DFT results

Compound & Space group & Case & Theory & Remark & Result \\
\hline
intermetallic TaWMo4Al2 & R-3m, #166 & point defect Hf(Ta), 1 of 4 replaced & HSE12s & - & DOS within ~0.4 eV of E_F 0.832 states/eV per atom \\
C54-TiSi2 & - & point defect In(Ti), 1 of 12 replaced & HLE17 & - & DOS within ~0.4 eV of E_F 0.403 states/eV per atom \\
intermetallic Y2AgGa9 & P4/mmm, #123 & neutral point defect V(Ga) (site 3 of 4), 24 atoms per supercell & r2SCAN+rVV10+SOC & - & DOS within ~0.4 eV of E_F 0.303 states/eV per atom \\
intermetallic RuSn2 & I4/mcm, #140 & point defect Au(Sn), 1 of 16 replaced & r2SCAN+SOC & - & DOS within ~0.4 eV of E_F 0.615 states/eV per atom \\
intermetallic Ca2Pt3InGa4 & P-4m2, #115 & neutral point defect V(Ga) (site 3 of 3), 30 atoms per supercell & hybrid DFT (HSE06) & - & DOS within ~0.4 eV of E_F 0.378 states/eV per atom \\
barium gold gallium antimonide (Ba2Au4Ga3Sb) & C222, #21 & - & TM & - & DOS within ~0.4 eV of E_F 0.496 states/eV per atom \\
Sr2N2I & P-1 & - & HSEsol & - & DOS within ~0.4 eV of E_F 0.233 states/eV per atom \\
intermetallic Cu2In3Ga & P-4m2, #115 & neutral point defect O(i), 24 atoms per supercell & DFT (LDA) & - & DOS within ~0.4 eV of E_F 0.330 states/eV per atom \\
intermetallic NbPd9Al2 & P4/mmm, #123 & point defect Au(Pd) (site 2 of 4), 1 of 36 replaced & DFT-PBEsol & doubtful & DOS within ~0.4 eV of E_F 0.420 states/eV per atom \\
intermetallic CoAl5 & P-3m1, #164 & - & hybrid DFT (HSE06) & - & DOS within ~0.4 eV of E_F 0.362 states/eV per atom; spin polarization around the Fermi energy -10.37 %; max. atomic spin moment m_s 1.420 μ_B \\
intermetallic VMnCo4Ga2 & R-3m, #166 & neutral point defect Vac(Ga), 32 atoms per supercell & DFT (r2SCAN) & doubtful & DOS within ~0.4 eV of E_F 0.593 states/eV per atom; spin polarization around the Fermi energy 18.67 %; total spin moment per cell 21.95 μ_B; max. atomic spin moment m_s 3.359 μ_B \\
yttrium palladium antimonide (YPd6Sb) & P4/mmm, #123 & point defect In(Sb), 1 of 4 replaced & DFT-PBEsol & - & DOS within ~0.4 eV of E_F 0.415 states/eV per atom \\
D022 Al3Nb & - & neutral point defect V(Nb), 36 atoms per supercell & DFT-PBEsol & - & DOS within ~0.4 eV of E_F 0.224 states/eV per atom \\
silver thallium oxide (AgTlO2) & R-3m, #166 & - & SCAN & - & DOS within ~0.4 eV of E_F 0.248 states/eV per atom \\
KMo6S8 & R-3 & P substituting for S (3-fold site), 1 in 16 & hybrid DFT (HSE06) & - & DOS within ~0.4 eV of E_F 0.296 states/eV per atom \\
intermetallic Co2AuSn & Pmmm, #47 & point defect Ga(Co) (site 1 of 2), in-plane biaxial strain of +1%, (100)-oriented ({110} in the tetragonal setting), 1 of 16 sites doped & DFT (r2SCAN) & doubtful: the cell isn't fully relaxed & DOS within ~0.4 eV of E_F 0.625 states/eV per atom; spin polarization around the Fermi energy -47.07 %; total spin moment per cell 22.28 μ_B; max. atomic spin moment m_s 1.748 μ_B \\
intermetallic La3Ni4Ga2 & C2/m, #12 & point defect Cd(Ga), 1 of 6 replaced & r2SCAN+SOC & - & DOS within ~0.4 eV of E_F 0.744 states/eV per atom \\
La2Ag3InAl4 & P-4m2 & neutral Ag vacancy (5-fold site), 30-atom cell & DFT (LDA) & - & DOS within ~0.4 eV of E_F 0.499 states/eV per atom \\
intermetallic TaW2Mo & Imm2, #44 & neutral point defect V(Mo), 36 atoms per supercell & hybrid DFT (HSE06) & - & DOS within ~0.4 eV of E_F 0.412 states/eV per atom \\
intermetallic Ti4NiCu & P4/mmm, #123 & - & WC & - & DOS within ~0.4 eV of E_F 0.797 states/eV per atom \\
intermetallic IrCo3Ag3Cu & P-4m2, #115 & point defect In(Ir), 1 of 4 replaced & DFT (r2SCAN) & - & DOS within ~0.4 eV of E_F 0.638 states/eV per atom; spin polarization around the Fermi energy -60.90 %; total spin moment per cell 25.49 μ_B; max. atomic spin moment m_s 2.064 μ_B \\
La6Ge2AsTe3 & P-1, #2 & - & hybrid DFT (HSE06) & - & DOS within ~0.4 eV of E_F 0.218 states/eV per atom \\
WTaSe3Te & Imm2, #44 & - & rVV10 & - & DOS within ~0.4 eV of E_F 0.495 states/eV per atom \\
Al2CuO4 spinel & - & - & DFT (r2SCAN) & - & DOS within ~0.4 eV of E_F 0.425 states/eV per atom; spin polarization around the Fermi energy -96.71 %; max. atomic spin moment m_s 0.668 μ_B \\